Calculations on Gd2Mn3Cu9P7 (P-6) with r2SCAN (remark: the magnetic order is undecided) yield a largest atomic moment of 6.99 μB, a magnetisation of 0.36 T, a size of the spin polarisation at Fermi level of 12 % and a lead of parallel spins over the best other order of -101 meV per magnetic atom.

With r2SCAN, we obtain for Bi3ZrGe6O18 (#143) a largest atomic moment of 0.23 μB, a magnetisation of 0.00 T and a lead of parallel spins over the best other order of -3 meV per magnetic atom.

Calculations on UFeB4 (#55) with r²SCAN+rVV10 yield a largest atomic moment of 1.33 μB, a magnetisation of 0.56 T, a size of the spin polarisation at Fermi level of 58 % and a lead of parallel spins over the best other order of 11 meV per magnetic atom.

With r2SCAN, we obtain for Y2Co2Al (#71) (remark: the magnetic order is undecided) a largest atomic moment of 1.49 μB, a magnetisation of 0.28 T, a size of the spin polarisation at Fermi level of 19 % and a lead of parallel spins over the best other order of 3 meV per magnetic atom.